First-principles data

| crystal | symmetry | method | largest single-site spin moment (m_max) [μ_B] |
|---|---|---|---|
| VCa2O3 | C2/m, #12 | r2SCAN+rVV10 | 2.297 |